Computed values

[r2SCAN (VASP)] SiC (space group P63mc), interstitial Cu at the quadruple Shockley stacking fault (4,4) on (0001), 4H polytype, Zhdanov numbers counted towards the Si face, charge +1 (remark: not checked against measurements; uncertain by about 0.01 eV from the potential step across the fault): segregation energy (on the lowest site near the fault's middle, negative if bound, from the side of the polar fault on which the guest's energy is lower) = 0.050 eV